formula & space group & case & method & remark & result \\
\hline
Bi(IO3)3 & P21/c & - & HSE06 hybrid DFT & - & calculated band gap 4.25 eV \\
Cs16Ag7Bi8RhCl48 & Fm-3m & - & HSEsol & the magnetic order is undecided & largest atomic moment 1.53 μB; magnetisation 0.01 T \\
Mg11V10O21 & C2/m & neutral Mg vacancy & r2SCAN meta-GGA & - & change of the net moment by a vacancy 0.26 μB \\
La3GaN & Imma & - & r2SCAN meta-GGA & - & bulk modulus 69 GPa \\
NbRuB2 & Pnma & - & r2SCAN meta-GGA & - & bulk modulus 276 GPa \\
U2Co3Be & P63/mmc & (0001) surface, no spin & DFT (PBEsol) & - & surface energy 2.74 J/m² \\
Cs6AlSb3 & P21/m & - & r²SCAN+rVV10 & - & energy of the cheapest swap of two unlike atoms 2.01 eV \\
Mg2InPN4 & I-42m & - & r²SCAN+rVV10 & - & formation energy -0.87 eV per atom \\